First-principles data

compound, symmetry, method, EFG tensor eigenvalue V_zz for As [×10²¹ V/m²], As quadrupolar asymmetry parameter η_Q, As NQCC (absolute value) [MHz], highest zero-field quadrupole resonance frequency of the As nuclei [MHz]
Mg2Fe3As, R-3m, DFT-r2SCAN, -7.18, 0.00, 54.0, 27.0